Calculated properties

r²SCAN+rVV10 run on hydroxylated (-111)-oriented monoclinic HfO2 surface with 2.3 × 10¹⁴ terminal and 2.3 × 10¹⁴ bridging OH per cm², band of the antisymmetric N-C stretch of CH3 bonded to N (one mode per cell) at the reacting site after the step O-H* + SiMe2(NMe2)2 → O-SiMe2(NMe2)* + HNMe2, 1.3 nm² cell (remark: not checked against measurements; the product may have lower forms) finished: IR band intensity per simulation cell (electric field along the surface normal) = 0.6 km/mol
r²SCAN run on amorphous In-Ga-Zn oxide (In:Ga:Zn = 1:1:2), 17 O atoms (those within 4 Å of the defect) at an O vacancy with one H 3.1 Å away (charge -1; as H on metal; the missing O was bonded to 1 In, 1 Ga and 2 Zn; the metals nearest to the vacant site are In at 1.7 Å, In at 2.1 Å, Zn at 2.2 Å, Ga at 2.7 Å and Zn at 3.2 Å) (remark: not checked against measurements; a learned potential made the glass; metals trap two of the electrons, and in HSE06 such forms are almost never as stable as charge +1; includes a lasting rearrangement of the glass; without the cell's charged background, about 0.2 eV higher per unit of positive charge) finished: average initial-state O 1s BE shift vs. the same atoms in the defect-free cell = -0.04 eV
r²SCAN on HSE06 geometries run on zinc-blende GaAs in F-43m, tantalum interstitial defect, charge +1, spin 1, about C3v symmetry, nucleus: As with 4 Ga at 2.38 to 2.46 Å, 5.08 Å from the atom with the most spin, mean of 3 alike (remark: the isotropic part lacks core polarization; in a test radical the isotropic part was over 25% off the all-electron value) finished: A_iso(⁷⁵As) = 24.3 MHz, b(⁷⁵As) (anisotropic hf term, A∥ = a + 2b) = 1.33 MHz
binary-encounter-Bethe (BEB) theory on G0W0 levels//ωB97X-D3(BJ) run on gaseous Ti(NMe2)(OH)3, name: (dimethylamido)trihydroxotitanium (remark: not checked against measurements) finished: Maxwellian-averaged ionization rate coefficient at an electron temperature of 2 eV = 4.4e-16 m³/s, Maxwellian-averaged ionization rate coefficient at an electron temperature of 3 eV = 3.5e-15 m³/s, Maxwellian-averaged ionization rate coefficient at an electron temperature of 5 eV = 2.3e-14 m³/s, Maxwellian-averaged ionization rate coefficient at an electron temperature of 10 eV = 1.2e-13 m³/s